Calculated properties

Sn2Sb2Te4S (space group P-3m1), holes by HSE06+SOC => (S²σ/τ)_max at T = 300 K 19 ×10¹⁰ W/(m K² s), (S²σ/τ)_max at T = 600 K 55 ×10¹⁰ W/(m K² s), (S²σ/τ)_max at T = 900 K 81 ×10¹⁰ W/(m K² s)
trigonal CaSnIrO6 (space group P-31c), 193Ir Mössbauer resonance by r²SCAN => nuclear quadrupole splitting of Ir 0.47 mm/s, Ir-site V_zz 3.02 ×10²¹ V/m², asymmetry parameter η of the Ir EFG tensor 0.28
hexagonal WCrIr6 (space group P-6m2) by r²SCAN+SOC => orbital magnetic moment of tungsten with spins along c -0.012 μB, m_L(W) with spins along the a direction -0.003 μB
tetragonal Mn2Co2NiRhAl2 (space group P-4m2) by r²SCAN+SOC => magnetic anisotropy energy density -0.078 MJ/m³, magnetic anisotropy energy (MAE) -0.0095 meV per magnetic atom
rhombohedral Cr3SnS8 (space group R-3m) by r²SCAN+SOC => magnetic anisotropy energy density 0.016 MJ/m³, magnetic anisotropy energy (MAE) 0.0080 meV per magnetic atom
SrRuIrO6 (space group P312) by r²SCAN => rms vibrational amplitude of strontium along a single axis at T = 298 K 0.093 Å, rms vibrational amplitude of ruthenium along a single axis at T = 298 K 0.072 Å, rms vibrational amplitude of iridium along a single axis at T = 298 K 0.071 Å, rms vibrational amplitude of oxygen along a single axis at T = 298 K 0.095 Å
rhombohedral Sc4Cu2AuZn (space group R-3m), 197Au Mössbauer resonance by r²SCAN => nuclear quadrupole splitting of Au 0.06 mm/s, Au-site V_zz 0.52 ×10²¹ V/m², asymmetry parameter η of the Au EFG tensor 0.00
cubic CaNi7O12 (space group Im-3) by r²SCAN => D_sw 566 meV Å², exchange stiffness 7.4 pJ/m
tetragonal Cu2GaBS4 (space group I-4) by GW (G0W0@r²SCAN) => calculated minimum vertical gap between the valence and conduction bands 3.14 eV, bandgap calculated with spin–orbit coupling (SOC) 3.13 eV, calculated lowest direct energy gap with spin–orbit effects 3.13 eV
orthorhombic Mg2PN3 (space group Cmc21), Sc_{Mg} center by r²SCAN with HSE06 band edges => E(+1/0) - E_VBM 4.00 eV, donor ionization energy (+1/0) 1.06 eV, acceptor ionization energy (0/−1) 4.37 eV, E_CBM - E(0/−1) 0.70 eV, E(−1/−2) - E_VBM 4.88 eV, E_CBM - E(−1/−2) 0.18 eV
cubic Fe2ZrGe (space group Fm-3m) by r²SCAN+SOC => magnetic anisotropy energy density 0.60 MJ/m³, magnetic anisotropy energy (MAE) 0.11 meV per magnetic atom
orthorhombic MnFeP2 (space group Pmc21) by r²SCAN+SOC => m_L(Mn) with spins along the a direction 0.023 μB, m_L(Fe) with spins along the a direction 0.027 μB, orbital magnetic moment of manganese with spins along c 0.014 μB, orbital magnetic moment of iron with spins along c 0.021 μB
Ba2Ag(BO3)2 (space group C2/m) by r²SCAN shifted to the HSE06 gap => α_dir(589 nm) 62 per μm
orthorhombic Zr6IrC4 (space group Cmcm), 193Ir Mössbauer resonance by r²SCAN => nuclear quadrupole splitting of Ir -5.17 mm/s, Ir-site V_zz -31.7 ×10²¹ V/m², asymmetry parameter η of the Ir EFG tensor 0.59
α-Ga4GeO8, Ge_{Ga} center, 4i site at (0.46, 0, 0.28) by r²SCAN with HSE06 band edges => E_CBM - E(+1/−1) 0.34 eV
orthorhombic Ca(VO)2(PO4)2 (space group Fdd2) by r²SCAN+U => rms vibrational amplitude of calcium along a single axis at T = 298 K 0.097 Å, rms vibrational amplitude of vanadium along a single axis at T = 298 K 0.063 Å, rms vibrational amplitude of phosphorus along a single axis at T = 298 K 0.060 Å, rms vibrational amplitude of oxygen along a single axis at T = 298 K 0.083 Å